Calculated properties

At the r²SCAN+rVV10 level, Ba2AuS (Pmmn) shows a real part of the dielectric function at 633 nm of 2.0 and an imaginary permittivity ε″ at 633 nm of 0.67. According to r2SCAN, Co1 Ir3 (Imm2) has a real part of the dielectric function at 633 nm of -7.5 and an imaginary permittivity ε″ at 633 nm of 42. At the r2SCAN level, Y2MgCu2 (Immm) shows a real part of the dielectric function at 633 nm of -10 and an imaginary permittivity ε″ at 633 nm of 13. According to r2SCAN, ScMn2Sn2 (I4/mmm) has a real part of the dielectric function at 633 nm of 0.72 and an imaginary permittivity ε″ at 633 nm of 17. At the r2SCAN level, N2 Rh1 Zr4 (Cmcm) shows a real part of the dielectric function at 633 nm of -1.8 and an imaginary permittivity ε″ at 633 nm of 15. According to r2SCAN, Ba2Sr3Ga5Sn (P-6m2) has a real part of the dielectric function at 633 nm of 3.4 and an imaginary permittivity ε″ at 633 nm of 18. According to r2SCAN, Y2Nb3Si4 (P21/c) has a real part of the dielectric function at 633 nm of 4.7 and an imaginary permittivity ε″ at 633 nm of 18. According to r2SCAN, Cu1 Nb1 Zn11 (C2/m) has a real part of the dielectric function at 633 nm of 8.8 and an imaginary permittivity ε″ at 633 nm of 21. At the r2SCAN level, Ag4 Al2 Mg1 Y1 (R-3m) shows a real part of the dielectric function at 633 nm of -9.3 and an imaginary permittivity ε″ at 633 nm of 10. At the r2SCAN level, ScMgAu2 (Fm-3m) shows a real part of the dielectric function at 633 nm of -6.7 and an imaginary permittivity ε″ at 633 nm of 5.5. According to r²SCAN+rVV10, S1 Se2 Y1 (Cmcm) has a real part of the dielectric function at 633 nm of -8.3 and an imaginary permittivity ε″ at 633 nm of 2.0. According to r2SCAN, Au4 La1 Pd8 (I4/mmm) has a real part of the dielectric function at 633 nm of -0.70 and an imaginary permittivity ε″ at 633 nm of 21.